DFT results

## AlGa₃P₂As₂ in Cm, (0 1 0)-oriented surface, 9.8 Å film
HSE06@PBE results
theoretical E_g: 1.5 eV